compound; system; method; remark; initial-state ΔBE(O 1s) vs. the O mean in the defect-free film [eV]; defect-induced initial-state shift in the O 1s binding energy of the same atom [eV]
amorphous InGaZnO₄ cooled from the melt at 270 K/ps; "O atom (neighbours Ga at 1.89 Å (which has 4 O), In at 2.06 Å (5 O), In at 2.07 Å (5 O); 2.47 Å from the defect) at interstitial H (charge -1; as H on metal; nearest metals Ga at 1.8 Å, Zn at 1.8 Å, Zn at 2.0 Å, Ga at 2.7 Å and In at 3.5 Å)"; r²SCAN; "not checked against measurements; a learned potential made the glass; usually not the lowest form at this charge; without the cell's charged background, about 0.2 eV higher per unit of positive charge; with the core hole its sign may differ"; -0.14; -0.77